Calculated properties

Calculations on 3C-SiC (space group F$\bar{4}$3m, cubic) (+1% uniaxial strain along [001]) with HSE06@PBE yield a calculated smallest direct gap of 5.747 eV. In the lab, unstrained SiC (cubic, F-43m) shows a smallest direct gap of 6.0 eV (300 K).